Computed values

With MEAM (force field), we obtain for hcp Rh (P63/mmc) a minimum optical phonon frequency ω_min at the Γ point (imaginary modes negative) of 171.3 cm^-1.
With MACE-MPA-0+D3(BJ) (machine-learned potential), we obtain for Zr5SiN8 (R-3m) a minimum optical phonon frequency ω_min at the Γ point (imaginary modes negative) of 50.49 cm^-1.